First-principles data

Formula; Space group; Functional; Local magnetic moment on Ce [μB]; Local magnetic moment on Pa [μB]
Rb3Ce3PaTe8; R-3m, #166; r2SCAN+rVV10; 1.04; 1.04